When one adsorbed Ge atom on an Ni(100) substrate is calculated with RPBE, the d_min(adatom–Ni) at the lowest-energy adsorption site is 2.38 Å, the vertical distance above the outermost atom of the clean surface, at the minimum-energy site is 1.59 Å, the Bader charge at the most stable site is 0.16 e and the abs(m_s) of the adatom from Hirshfeld partitioning, lowest-energy adsorption site is 0.08 μ_B.